First-principles data

crystal & symmetry & system & theory & result \\
\hline
monoclinic TiSnSe$_4$ & P2/m, monoclinic & (100) in-plane biaxial strain of -3% & LDA & computed electronic band gap 0.0 eV \\
orthorhombic MnPtNi$_2$ & Pmm2, orthorhombic & (001) in-plane biaxial strain of -2% & SevenNet-0 (machine-learned potential) & strain energy 6.386 meV/atom; average in-plane stress (tensile positive) -4.261 GPa \\